Simulation summary

Si2H6 adsorbed on Ge(100)-(2×1), with one Cl on each dimer atom, coverage 0.78 per nm², intact by r2SCAN+rVV10 (remark: not checked against measurements; at best metastable, as a reacted form is lower in r2SCAN+rVV10) → Ead (negative values indicate attraction to the surface) -0.23 eV
InGaZnO4 in the amorphous phase, O atom (neighbours Ga at 1.83 Å (which has 4 O), Zn at 1.97 Å (4 O), Zn at 2.04 Å (4 O), In at 2.41 Å (5 O); 2.52 Å from the defect) at interstitial H (charge -1; as H on metal; nearest metals In at 1.9 Å, Zn at 2.1 Å, Ga at 2.1 Å, Zn at 2.3 Å and In at 3.1 Å) by LAK ΔSCF on r2SCAN geometries (remark: not checked against measurements; a learned potential made the glass; usually not the lowest form at this charge; without the cell's charged background, about 0.2 eV higher per unit of positive charge) → EB(O 1s) − ⟨EB(O 1s, defect-free film)⟩ 0.13 eV
adsorbate-free Ru (0001) facet, surface Ru atom (bonded to H and 9 Ru; level with the adsorbate-free surface's top heavy atom) beside reacted GaEt3 (split into C2H5Ga (on Ru) and 2 × C2H5 (on Ru)), areal coverage of 0.99 per square nanometer by RPBE ΔSCF on r2SCAN+rVV10 geometries (remark: its lab check passed, but had no case like this; other products may be lower) → Fermi-referenced Ru 3d5/2 XPS binding energy calibrated to a single measured peak 279.74 eV, Ru 3d5/2 BE shift from the substrate signal -0.25 eV
glassy HfF4, reaction Hf(TMEDA)* + 4 F* → Hf vacancy + HfF4(TMEDA)(g) (TMEDA = tetramethylethylenediamine) at a top Hf atom (originally bonded to 6 F), surface area of 1.39 nm² per cell by rev-vdW-DF2//r2SCAN+rVV10 (remark: not checked against measurements; one site of one small amorphous model) → energy cost of releasing the etch product from the surface into the gas phase 2.33 eV
ZB indium(III) phosphide, P_i, charge 0, spin 1/2, about Cs symmetry, nucleus: P with 4 In at 2.53 to 2.56 Å, 4.93 Å from the atom with the most spin, mean of 2 alike by r2SCAN on HSE06 geometries (remark: the isotropic part lacks core polarization) → isotropic ³¹P hyperfine coupling constant 70.4 MHz, b(³¹P) (A∥ = a + 2b) 9.58 MHz
the gas-phase reaction MoCpMe(CO)3 + NH3 → MoCp(NH2)(CO)3 + CH4 by PBE0-D3(BJ) (remark: not checked against measurements; the barrier from the reactants' complex may be much higher) → HTS − ΣH(separated reactants) at 298 K, one step 220.6 kJ/mol, S(TS) − ΣS(separated reactants) at 298 K and 1 bar, one step -135 J/(mol K)
the reaction TiBr4(g) + 7/3 [AlI3]2(g) + 7/2 H2(g) → TiAl(s) + 1/6 AlBr3(g) + 7/2 AlBrI2(g) + 7 HI(g) by r2SCAN+rVV10//rev-vdW-DF2 (remark: this method missed its lab check, putting depositions too far uphill) → ΔE_elec of reaction 9.36 eV, reaction free energy at 200 °C with each gas at 1 bar 6.02 eV, reaction free energy at 300 °C with each gas at 1 bar 5.40 eV, reaction free energy at 400 °C with each gas at 1 bar 4.79 eV
gas-phase ion-pair dissociation e⁻ + NiHI → NiH⁺ + I⁻ + e⁻ by B2GP-PLYP-D3(BJ)//ωB97X-D3(BJ) (remark: not checked against measurements) → 0 K thermochemical threshold energy 7.81 eV